We ran r2SCAN+rVV10 on MnF$_2$ (100)/Si (111) and found that its shortest distance across is 1.69 Å.
When CrB (111)/CuAlS$_2$ (101) is calculated with r2SCAN+rVV10, the shortest distance across is 1.96 Å and the interface dipole is 0.339 eV.
When CuAl (10$\bar{1}$)/Y$_2$SiO$_5$ (11$\bar{1}$) is calculated with r2SCAN+rVV10, the shortest distance across is 1.83 Å and the interface dipole is 2.50 eV.
We ran r2SCAN+rVV10 on Fm-3m SrTe(100) on Pn-3m Ag2O(100) and found that its shortest distance across is 2.40 Å and its interface dipole is -0.0226 eV.
When ScRh$_3$ (111)/Ca$_5$P$_3$O$_{12}$F (0001) is calculated with r2SCAN+rVV10, the shortest distance across is 2.12 Å and the interface dipole is 1.42 eV.
We ran r2SCAN+rVV10 on ZrTe$_5$ (010)/AlAs (111)A and found that its shortest distance across is 2.60 Å and its interface dipole is -0.363 eV.
When Cmmm Nb5B6(010) on P42/mnm GeO2(100) is calculated with r2SCAN+rVV10, the shortest distance across is 1.91 Å and the interface dipole is -1.89 eV.
When V$_6$Si$_5$ (110)/Te$_2$SO$_7$ (010) is calculated with r2SCAN+rVV10, the shortest distance across is 2.11 Å and the interface dipole is -0.637 eV.
When Ag$_3$Sn (100)/K$_2$S (111) is calculated with r2SCAN+rVV10, the shortest distance across is 2.66 Å and the interface dipole is 2.27 eV.
We ran r2SCAN+rVV10 on Fd-3m LiGa(111) on P-3m1 Ge2Sb2Te5(0001) and found that its shortest distance across is 2.89 Å and its interface dipole is -1.16 eV.
When HfC (100)/Bi$_{12}$SiO$_{20}$ (100) is calculated with r2SCAN+rVV10, the shortest distance across is 2.10 Å and the interface dipole is -0.0416 eV.
When Al (100)/ZnAl$_2$Se$_4$ (100) is calculated with r2SCAN+rVV10, the shortest distance across is 2.42 Å and the interface dipole is -1.34 eV.